With PET-OMAD-S (machine-learned potential), we obtain for B2NP in Pmc21 a formation energy of -0.46 eV/atom. Calculations on a two-dimensional structure of monoclinic In<sub>2</sub>Bi<sub>2</sub>Sb<sub>2</sub>Te<sub>9</sub> in Cm, monoclinic (1 monolayer) with HSE06+D3(BJ) (remark: doubtful: it includes the strain energy of another functional's geometry) yield a formation energy of -0.11 eV/atom. With LDA, we obtain for sodium tin bromide in Cmc2_1, #36 (remark: doubtful: it includes the strain energy of another functional's geometry) a formation energy of -1.30 eV/atom. With PBEsol, we obtain for orthorhombic Bi<sub>2</sub>MgSr<sub>2</sub> in Cmc2<sub>1</sub>, orthorhombic a formation energy of -0.81 eV/atom. Calculations on tetragonal AuRuTa in I4mm, tetragonal with PBEsol yield a formation energy of -0.19 eV/atom. With PBEsol, we obtain for Zr3Se in I-4 a formation energy of -0.78 eV/atom. With OFR2, we obtain for tetragonal Ru<sub>2</sub>ScGe<sub>2</sub> in I4/mmm, tetragonal (remark: doubtful: it includes the strain energy of another functional's geometry) a formation energy of -0.49 eV/atom. With r²SCAN, we obtain for Na5H4F in C2/m a formation energy of -0.82 eV/atom. Calculations on rhombohedral La<sub>2</sub>PTe in R3m, rhombohedral with r²SCAN yield a formation energy of -1.86 eV/atom. Calculations on orthorhombic NiHfSi<sub>3</sub> in Cmmm, orthorhombic with HSE06 (remark: doubtful: it includes the strain energy of another functional's geometry) yield a formation energy of -0.58 eV/atom. With r2SCAN-L, we obtain for monoclinic Pd<sub>6</sub>PtMo<sub>2</sub> in C2/m, monoclinic (remark: doubtful: it includes the strain energy of another functional's geometry) a formation energy of -0.08 eV/atom. Calculations on tetragonal Ir<sub>4</sub>Fe<sub>4</sub>Cr in I4/mmm, tetragonal with MACE-MPA-0 (machine-learned potential) yield a formation energy of -0.02 eV/atom. Calculations on InGaSb2 in Pmc21 with MS0 (remark: doubtful: it includes the strain energy of another functional's geometry) yield a formation energy of -0.11 eV/atom. With r²SCAN, we obtain for cubic AlRuCa<sub>2</sub>O<sub>6</sub> in Fm-3m, cubic (remark: not the ground state) a formation energy of -2.56 eV/atom. Calculations on Ni2CuGe4 in R-3m with SevenNet-0 (machine-learned potential) yield a formation energy of -0.18 eV/atom. With PBEsol, we obtain for monoclinic CoAgCs<sub>2</sub>I<sub>2</sub>Cl<sub>4</sub> in C2/m, monoclinic a formation energy of -1.09 eV/atom. With PBEsol, we obtain for monoclinic Sb<sub>5</sub>Se<sub>5</sub>S<sub>2</sub> in C2/m, monoclinic a formation energy of -0.20 eV/atom. With PET-OMat-S (machine-learned potential), we obtain for hexagonal PdPt<sub>4</sub>La in P6/mmm, hexagonal a formation energy of -0.76 eV/atom. Calculations on cubic Os<sub>3</sub>CoV<sub>4</sub> in Im-3m, cubic with OFR2 (remark: doubtful: it includes the strain energy of another functional's geometry) yield a formation energy of -0.27 eV/atom. With r²SCAN, we obtain for tetragonal PdPtRhNb in I-4m2, tetragonal a formation energy of -0.58 eV/atom. Calculations on monoclinic Zn<sub>5</sub>MgSTe<sub>3</sub>Se<sub>2</sub> in Pm, monoclinic with WC (remark: doubtful: it includes the strain energy of another functional's geometry) yield a formation energy of -0.60 eV/atom. Calculations on monoclinic Ga<sub>4</sub>YLaCa<sub>2</sub>Si<sub>2</sub>Ge<sub>2</sub> in C2/m, monoclinic with PBEsol yield a formation energy of -0.61 eV/atom. Calculations on monoclinic CuCaF<sub>5</sub> in C2/c, monoclinic with r²SCAN (remark: not the ground state) yield a formation energy of -2.75 eV/atom. With PBEsol, we obtain for monoclinic Ni<sub>2</sub>CoSe<sub>4</sub> in C2/m, monoclinic a formation energy of -0.33 eV/atom. Calculations on tetragonal PtRh<sub>3</sub> in P4/mmm, tetragonal with HSE06 (remark: doubtful: it includes the strain energy of another functional's geometry) yield a formation energy of -0.03 eV/atom. With PET-OMat-S (machine-learned potential), we obtain for Co3PtNi2 in I41/amd a formation energy of -0.03 eV/atom. With BEEF-vdW, we obtain for Co2Cu2Al in I4/mmm (remark: doubtful: it includes the strain energy of another functional's geometry) a formation energy of -0.05 eV/atom. With PBEsol, we obtain for orthorhombic Ga<sub>3</sub>Ir<sub>3</sub>Ti<sub>2</sub>HfCa<sub>3</sub> in Imm2, orthorhombic a formation energy of -0.45 eV/atom. With vdW-DF2, we obtain for monoclinic Ru<sub>16</sub>IrCo in C2/m, monoclinic (remark: doubtful: it includes the strain energy of another functional's geometry) a formation energy of 0.22 eV/atom. With PBEsol, we obtain for monoclinic Co<sub>2</sub>La<sub>4</sub>Mg<sub>3</sub> in P2/m, monoclinic a formation energy of -0.11 eV/atom. Calculations on Sc4TeS3Se in P-1 with PBEsol yield a formation energy of -1.80 eV/atom. With r²SCAN, we obtain for orthorhombic MgSiPAs in I2<sub>1</sub>2<sub>1</sub>2<sub>1</sub>, orthorhombic a formation energy of -0.47 eV/atom.